Calculated properties

HfSi (space group #62), Si(i) by r2SCAN + transition-state theory with r2SCAN vibrations (remark: this method missed its lab check on diffusion in compounds) → lg D of the migrating defect in the [001] direction (c axis), D in cm² s⁻¹, 300 °C -16.0
Al vacancy on the Al-terminated (101) surface of D0_22 Al3Ta, ideal surface with the energetically preferred termination by RPBE + transition-state theory with r2SCAN vibrations (remark: the same calculation in r2SCAN missed its lab check on pure metals' adatoms; this ideal face wouldn't be stable in equilibrium) → decimal logarithm of the defect diffusivity in cm²/s for surface migration across [010] at 300 °C -9.4, lg(δD) for surface mass transport, δD in cm³/s, T = 100 °C, across [010], stoichiometric crystal -26.3, lg(δD) for surface mass transport, δD in cm³/s, T = 300 °C, across [010], stoichiometric crystal -20.6, lg(δD) for surface mass transport, δD in cm³/s, T = 400 °C, across [010], stoichiometric crystal -19.1